Compound	Case	Theory	Remark	Mean static electronic polarizability [Å³]
gaseous RuOI2	name: diiodooxoruthenium	ωB97M-V without VV10//ωB97X-D3(BJ)	not checked against measurements; a ground state's spin is unsure	17.4
gaseous AlCl2Br	name: bromodichloroaluminium	ωB97M-V without VV10//ωB97X-D3(BJ)	not checked against measurements	10.6
gaseous AuMe3	name: trimethylgold	ωB97M-V without VV10//ωB97X-D3(BJ)	not checked against measurements	12.4
gaseous SiF3(NH2)	name: aminotrifluorosilane	ωB97M-V without VV10//ωB97X-D3(BJ)	not checked against measurements	4.69
gaseous HfI(NMe2)2	name: bis(dimethylamido)iodohafnium	ωB97M-V without VV10//ωB97X-D3(BJ)	not checked against measurements	23.2
gaseous TiCl(OEt)	name: chloro(ethoxo)titanium	ωB97M-V without VV10//ωB97X-D3(BJ)	not checked against measurements	13.0
gaseous SiH2(NEt2)	name: (diethylamido)dihydridosilicon	ωB97M-V without VV10//ωB97X-D3(BJ)	not checked against measurements	14.2
gaseous ZrF(OH)2	name: fluorodihydroxozirconium	ωB97M-V without VV10//ωB97X-D3(BJ)	not checked against measurements	8.53
gaseous VO(OH)3	name: trihydroxooxovanadium	ωB97M-V without VV10//ωB97X-D3(BJ)	not checked against measurements	7.58
gaseous AlH3(py)	name: trihydrido(pyridine)aluminium	ωB97M-V without VV10//ωB97X-D3(BJ)	not checked against measurements	14.4
gaseous BH2(CF3)	name: (trifluoromethyl)borane	ωB97M-V without VV10//ωB97X-D3(BJ)	not checked against measurements	4.60
gaseous TiCl2(NMe2)	name: dichloro(dimethylamido)titanium	ωB97M-V without VV10//ωB97X-D3(BJ)	not checked against measurements	14.9
gaseous Hf(OEt)	name: ethoxohafnium	ωB97M-V without VV10//ωB97X-D3(BJ)	not checked against measurements	18.1
gaseous Si(tBu)Cl3	name: (tert-butyl)trichlorosilane	ωB97M-V without VV10//ωB97X-D3(BJ)	not checked against measurements	16.8
gaseous InH2Cl	name: chlorodihydridoindium	ωB97M-V without VV10//ωB97X-D3(BJ)	not checked against measurements	7.69
gaseous Rh(SiH3)(CO)	name: carbonyl(silyl)rhodium	ωB97M-V without VV10//ωB97X-D3(BJ)	not checked against measurements	11.7
gaseous RuBr2(CO)	name: dibromo(carbonyl)ruthenium	ωB97M-V without VV10//ωB97X-D3(BJ)	not checked against measurements	14.9
gaseous MgCl(OMe)	name: chloro(methoxo)magnesium	ωB97M-V without VV10//ωB97X-D3(BJ)	not checked against measurements	7.79
gaseous BaO	name: barium monoxide	ωB97M-V without VV10//ωB97X-D3(BJ)	not checked against measurements	6.44
gaseous Rh(CO)2	name: dicarbonylrhodium	ωB97M-V without VV10//ωB97X-D3(BJ)	not checked against measurements	9.92
gaseous TaF3(NH2)	name: amidotrifluorotantalum	ωB97M-V without VV10//ωB97X-D3(BJ)	not checked against measurements	7.54
gaseous BEt	name: ethylboron	ωB97M-V without VV10//ωB97X-D3(BJ)	not checked against measurements	7.09
gaseous RuBr2	name: ruthenium dibromide	ωB97M-V without VV10//ωB97X-D3(BJ)	not checked against measurements	12.6
gaseous MoOI2	name: diiodooxomolybdenum	ωB97M-V without VV10//ωB97X-D3(BJ)	not checked against measurements	17.1
gaseous Nb(O)Me3	name: trimethyloxoniobium	ωB97M-V without VV10//ωB97X-D3(BJ)	not checked against measurements	12.9
gaseous SiHMeCl	name: chlorohydrido(methyl)silicon	ωB97M-V without VV10//ωB97X-D3(BJ)	not checked against measurements	8.66
gaseous TiHF	name: fluorohydridotitanium	ωB97M-V without VV10//ωB97X-D3(BJ)	not checked against measurements	8.53
gaseous Cu(OH)2	name: dihydroxocopper	ωB97M-V without VV10//ωB97X-D3(BJ)	not checked against measurements	6.39
gaseous InBr3(SMe2)	name: tribromo(dimethyl sulfide)indium	ωB97M-V without VV10//ωB97X-D3(BJ)	not checked against measurements	22.1
gaseous Pt(OAc)	name: (acetato)platinum	ωB97M-V without VV10//ωB97X-D3(BJ)	not checked against measurements	9.41
gaseous Zr(OMe)4(OH2)	name: aquatetramethoxozirconium	ωB97M-V without VV10//ωB97X-D3(BJ)	not checked against measurements	17.9
gaseous Al(CF3)Cl2	name: dichloro(trifluoromethyl)aluminium	ωB97M-V without VV10//ωB97X-D3(BJ)	not checked against measurements	9.78